Computed values

intermetallic RaThHg2Pb2 (P-6m2, No. 187) by linear response in PBEsol => total EPC strength 0.09
scandium niobium carbide (Sc2NbC3) (Immm, No. 71), spin-orbit: if heavy by linear response in r²SCAN => total EPC strength 0.41
magnesium silver boride (Mg2AgB2) (R-3m, No. 166), spin-orbit: if heavy by linear response in r²SCAN => total EPC strength 0.48
NiSi4P3 (R3m), spin-orbit: if heavy by linear response in r²SCAN => total EPC strength 0.18
GaNTi2 MAX phase, spin-orbit: if heavy by linear response in r²SCAN => total EPC strength 0.30
AsCu6Ge (Fm-3m, No. 225) by linear response in r²SCAN => total EPC strength 0.40
titanium niobium boride (Ti2Nb3B2) (Pmmn, No. 59) by linear response in PBEsol => total EPC strength 0.76
intermetallic WMo3Re4 (C2, No. 5) by linear response in r²SCAN => total EPC strength 1.55
Li2BC (R3m), spin-orbit: if heavy by linear response in r²SCAN => total EPC strength 0.28
intermetallic RhGa8 (I4/mcm, No. 140), spin-orbit: if heavy by linear response in r²SCAN => total EPC strength 0.94
indium sulfide (In3S4) (R-3m, No. 166) by linear response in PBEsol => total EPC strength 0.55
scandium monoboride (R-3m, No. 166), spin-orbit: if heavy by linear response in r²SCAN => total EPC strength 0.30
intermetallic ZrNb8 (I4/mmm, No. 139) by linear response in r²SCAN => total EPC strength 1.69
niobium germanide (NbGe) (Pnma, No. 62), spin-orbit: if heavy by linear response in r²SCAN => total EPC strength 1.20
ThSi2-type barium digermanide, spin-orbit: if heavy by linear response in r²SCAN => total EPC strength 0.84
scandium oxide (Sc8O7) (Fm-3m, No. 225) by linear response in PBEsol => total EPC strength 0.88
titanium hydride (R-3m, No. 166), spin-orbit: if heavy by linear response in r²SCAN => total EPC strength 0.45
Th3P4-type La3S4 by linear response in PBEsol => total EPC strength 1.18
intermetallic Ti4Nb5Re (P4/m, No. 83) by linear response in r²SCAN => total EPC strength 1.09
C4NNb5 (P-3m1, No. 164) by linear response in r²SCAN => total EPC strength 0.61
intermetallic LaMg4Pd (Pmma, No. 51) by linear response in r²SCAN => total EPC strength 0.47
intermetallic YMg4Nb3 (P4/mmm, No. 123), spin-orbit: if heavy by linear response in r²SCAN => total EPC strength 0.55
B2S3Ta3 (P3m1, No. 156) by linear response in r²SCAN => total EPC strength 0.36
indium zirconium telluride (InZr2Te4) (P2/m, No. 10) by linear response in r²SCAN => total EPC strength 0.50
N2SiTi4 (Cmcm, No. 63) by linear response in r²SCAN => total EPC strength 0.40
intermetallic Pb3Sn (P63/m, No. 176) by linear response in r²SCAN => total EPC strength 2.24
intermetallic CoCu5AgBe3 (P4mm, No. 99), spin-orbit: if heavy by linear response in r²SCAN => total EPC strength 0.22
yttrium zirconium oxide (Y3ZrO) (Pm-3m, No. 221) by linear response in r²SCAN => total EPC strength 0.50
C5Mo3SiZr3 (R3m, No. 160) by linear response in r²SCAN => total EPC strength 0.66
bismuth thorium telluride (BiTh3Te2) (P-3m1, No. 164) by linear response in PBEsol => total EPC strength 0.18
intermetallic WRe (P42/mmc, No. 131) by linear response in r²SCAN => total EPC strength 1.60
PdAu4Be5 (P4/mmm) by linear response in r²SCAN => total EPC strength 0.69